Computed values

At the r2SCAN on HSE06 geometries level, O_N-O_N in aluminum nitride (AlN) (charge +1, spin 1/2, about Cs symmetry, nucleus: N with 4 Al at 1.88 to 1.89 Å, 1.88 Å from the atom with the most spin) (remark: this charge is never the stable one; in a test radical the isotropic part was over 25% off the all-electron value) shows a ¹⁴N isotropic hyperfine coupling constant of 28.5 MHz and a ¹⁴N dipolar HFCC A_dip (A∥ = A_iso + 2A_dip) of 1.95 MHz.